DFT results

Task: estimate the GGA-PBEsol result for rutile SnO2 in P4_2/mnm, tetragonal (under biaxial strain of -1.2% in the (100) plane) (remark: without LO-TO splitting).
Answer: highest phonon wavenumber at q = 0 (without LO–TO splitting) 740 1/cm
Experimentally, unstrained SnO2 (rutile, P42/mnm) has a highest zone-centre phonon of 776 cm⁻¹ (B2g Raman).